* diamond cubic Si (Fd-3m), Au on Si's site next to interstitial vanadium (V, which isn't a vacancy), charge -1, spin 3/2, about C3v symmetry: DD-PBE0 on HSE06 geometries (remark: sensitive to the k-mesh) net spin on all the Au atoms -0.03 electrons, net spin on all the Si atoms 0.91 electrons, net spin on all the V atoms 2.13 electrons